At the SevenNet-0 (machine-learned potential) level, Al4HfZrC5 (space group R3m, #160) shows a compression modulus of 170 GPa.
Measurements on InSb (zincblende, F-43m) find a bulk modulus of 47 GPa. At the PBE level, B1 indium antimonide shows a compression modulus of 47 GPa.
According to MACE-MPA-0 (machine-learned potential), Pt8In2Te (space group P4/mmm) has a compression modulus of 166 GPa.
In experiments on ZrC (Fm-3m), the bulk modulus is 209 GPa (ultrasonic). At the LDA level, zinc-blende ZrC (space group F-43m) shows a compression modulus of 160 GPa.